First-principles data

According to DFT (r2SCAN), a Cd_In center in InCuBrI3 in P1, #1 (1 in 5) has a substitution energy of 0.69 eV.

At the DFT-PBEsol level, AgMgKSe2 in P2/c, #13 shows a density of 4.091 g/cm³, a mean distance to the nearest neighbour of 2.672 Å, a lattice constant a of 7.555 Å, a lattice constant b of 6.030 Å, a lattice constant c of 6.282 Å and a β of the conventional cell of 110.9 °.